First-principles data

compound, space group, theory, result
intermetallic TiNbNiAu, "P4mm, no. 99", DFT-r2SCAN, interband ε2 (3 eV) 20; interband ε2 (5 eV) 8.6
hafnium iridium silicide (Hf2Ir3Si), "R-3m, no. 166", DFT-r2SCAN, nearest neighbours (Ir–Si) 2.48 Å; nearest neighbours (Hf–Ir) 2.85 Å
intermetallic CaIn6Bi, "Cmmm, no. 65", DFT-r2SCAN, mean Bader charge (Ca) 1.34 e; mean Bader charge (In) -0.14 e; mean Bader charge (Bi) -0.51 e
Ca2CoSn2, C2/m, DFT-r2SCAN, plasma frequency 2.04 eV; rms Fermi velocity 2.93 ×10⁵ m/s; resistivity times mean free path 37.7 ×10⁻¹⁶ Ω m²; lowest plasma frequency 1.76 eV; highest plasma frequency 2.18 eV; resistivity times mean free path along best axis 32.0 ×10⁻¹⁶ Ω m²
Ca2Pt3Si5, Ibam, DFT-r2SCAN, elastic constant (C44) 75.3 GPa; elastic constant (C55) 35.2 GPa; elastic constant (C66) 67.3 GPa
Rb2NiCrSe4, Fddd, r2SCAN+rVV10, electron effective mass 21.00 electron masses
intermetallic Mg8IrZn2, "Imm2, no. 44", DFT-r2SCAN, formation energy -0.14 eV per atom
lanthanum ruthenium boride (LaRu2B2), "Fddd, no. 70", DFT-r2SCAN, mean interband ε2 from 800 to 2500 nm 26
Al9CrO12(BO3)2, P1, r2SCAN+U, shear modulus 83.5 GPa; Young's modulus 216 GPa; Poisson ratio 0.29; density 3.02 g/cm³; hydrostatic bulk modulus 171 GPa; universal anisotropy index 0.19
intermetallic In3Ga4, "I4/mmm, no. 139", DFT-r2SCAN, mean Bader basin volume (In) 24.1 Å³; mean Bader basin volume (Ga) 19.6 Å³
Ni6BAs2, "P-62m, no. 189", DFT-r2SCAN, resistivity times mean free path along worst axis 31.7 ×10⁻¹⁶ Ω m²
C8H12CuN6O8, P21/c, r2SCAN+rVV10, distance to the next valence band of its spin 0.00 eV